the aqueous oxidation of the Si-H bond of Si(OSiH3)2(SiH3)-H (a cluster model of silicon's native oxide) by HO2⁻, 3 further explicit waters, etchant at 1 mol/L, multistep oxidation
functional: ωB97M-V/SMD//B3LYP-D4
remark: this method missed its lab check
relative Gibbs energy of the pre-reactive complex (25 °C, separated reactants as zero): 27.5 kJ/mol
Gibbs energy of the addition intermediate at 25 °C measured from the isolated reactants: -8.7 kJ/mol
ΔG(TS2) vs. separated reactants (O–H formation, Si–H and O–O scission, H transfer, 25 °C): 48.4 kJ/mol
relative free energy of the product complex (PC) at 25 °C, with the sum of the isolated reactants set to zero: -468.3 kJ/mol

reaction Ir(MeCp)(chd)* + O* → Ir(cyclo[CH2CHCHCHCHCH])(MeCp)* + OH* on Ir(111) precovered with 7.4 O per nm², 1.61 nm² cell, chd: 1,3-cyclohexadiene
functional: r2SCAN+rVV10//rev-vdW-DF2
remark: the same calculation in rev-vdW-DF2 missed its lab check on clean surfaces' barriers; an adsorbed state may be short-lived; the barrier may be too high, as the path starts above the reactants' lowest state
activation energy Ea (reference: reactants adsorbed separately): 1.15 eV

clean Si(001)-2×1, with one C atom just under the site, reaction GeH4(g) → GeH3* + H* (dissociative adsorption) at the two atoms of one dimer (bare Si and bare Si), 2.36 nm² cell
functional: transition-state theory on rev-vdW-DF2//r2SCAN+rVV10
remark: r2SCAN+rVV10 missed its lab check on barriers; a barrierless path may exist
log10 of the rate constant in s⁻¹ from the adsorbed state at 800 °C: 10.6
log10 of the rate constant in s⁻¹ from the adsorbed state at 1000 °C: 10.8

gas-phase dissociative electron attachment e⁻ + Cu(acac) → Cu + acac⁻, acac: acetylacetonato
functional: ωB97M-V//ωB97X-D3(BJ)
remark: not checked against measurements
minimum energy thermochemically required for the reaction at 0 K: 0.70 eV

isolated neutral Ti–Ge diatomic system, lowest state found, E_int/Vnn, with Vnn the nuclear repulsion energy
functional: scalar-relativistic r2SCAN
remark: not checked against measurements; r2SCAN's free Ti atom has a configuration that isn't the lowest in CCSD(T)
interatomic screening function at 0.9 Å separation: 0.0141
interatomic screening function at 1 Å separation: 0.00998
interatomic screening function at 1.1 Å separation: 0.00699
interatomic screening function at 1.2 Å separation: 0.00485
interatomic screening function at 1.3 Å separation: 0.00332
interatomic screening function at 1.4 Å separation: 0.00224

CHCHO on Mo(110)
functional: RPBE//rev-vdW-DF2
remark: the same calculation in rev-vdW-DF2 missed its lab check
formation energy relative to CH4(g), H2O(g) and H2(g): 2.03 eV

isolated neutral Mn–Ta diatomic system, b = 0 trajectory on the lowest electronic state found, as a function of relative translational energy
functional: scalar-relativistic LDA
remark: not checked against measurements
internuclear separation at closest approach for E = 300 eV: 0.831 angstrom
internuclear separation at closest approach for E = 1000 eV: 0.629 angstrom
internuclear separation at closest approach for E = 3000 eV: 0.4558 angstrom

free-standing (110)-cut membrane of rutile-structured GeO2 (P42/mnm) comprising 4 cationic layers, equilibrium in-plane lattice, per-area values based on the as-cut area, adsorbate-free
functional: one-shot HSE06 on r2SCAN+rVV10 orbitals and geometries
remark: this method missed its lab check; the k-mesh can miss a band edge
ionization energy from the bulk VBM averaged over both surfaces: 9.48 eV

gas-phase dissociative electron attachment e⁻ + Ru(OMe)2 → Ru(OMe)⁻ + OCH3
functional: B2GP-PLYP-D3(BJ)//ωB97X-D3(BJ)
remark: not checked against measurements; a ground state's spin is unsure
minimum energy thermochemically required for the reaction at 0 K: 2.56 eV

NiSi [Pnma], free-standing 0.8 nm diameter [010] nanowire, 14 atoms per repeat, as Ni7Si7
functional: r2SCAN meta-GGA
bond deficit of the ideal cut normalised to the bulk bond count (r_cut = 2.72 Å): 32 %
proportion of under-coordinated atoms in the unrelaxed, as-cut geometry: 79 %

monoclinic InAl7N8 [Cm, #8], boron substituting for indium, ordered phase of the alloy
functional: DD-RSH-CAM
transition level ε(2+/0) measured from the VBM: 0.62 eV
transition level ε(2+/0) measured down from the CBM: 4.61 eV

low-density a-InGaZnO4 (ρ = 4.75 g/cm³), In atom (bonded to 5 O at 2.03 to 2.38 Å), defect-free, melt-quenched sample 4
functional: r2SCAN with semicore states
remark: such values missed their lab check, which had only other elements; a learned potential made the glass
¹¹⁵In quadrupolar coupling constant C_Q: 255 MHz

otherwise H-covered Si(001)-2×1, reaction C2H2(g) → C2H2* (addition to dangling bonds; one C atom bonds to each site) at the two atoms of one dimer (bare Ge and bare Ge), 2.36 nm² cell
functional: HSE06-D3(BJ)//r2SCAN+rVV10
remark: not checked against measurements
adsorption energy of the reactant before it reacts (negative values mean binding): -0.57 eV
product energy referenced to the separated reactants: -2.25 eV

t-ZrO2, nickel at an interstitial site
functional: G₀W₀@r2SCAN + r2SCAN relaxation energies
remark: a lower state may be missing; less sure for a partly filled d or f shell; the host's gap may be too narrow; not converged with the cell's size; not checked against measurements
transition level ε(+/0) measured from the VBM: 4.54 eV

gaseous TaF2Cl2, name: dichlorodifluorotantalum
functional: binary-encounter-Bethe (BEB) theory on Hartree-Fock orbitals with an ωB97M-V threshold
remark: not checked against measurements; Hartree-Fock's electronic state may differ from DFT's
electron collisional ionisation rate coefficient in a Maxwellian plasma with kT_e = 2 eV: 2.1e-16 m³/s
electron collisional ionisation rate coefficient in a Maxwellian plasma with kT_e = 3 eV: 1.6e-15 m³/s
electron collisional ionisation rate coefficient in a Maxwellian plasma with kT_e = 5 eV: 1.2e-14 m³/s
electron collisional ionisation rate coefficient in a Maxwellian plasma with kT_e = 10 eV: 6.7e-14 m³/s

Σ21 (541)[-111] symmetric tilt grain boundary in CsCl-type IrAl
functional: r2SCAN meta-GGA
nearest-neighbor Al-Al distance (shortest): 2.66 angstrom
closest Al-Ir approach: 2.42 angstrom
nearest-neighbor Ir-Ir distance (shortest): 2.76 angstrom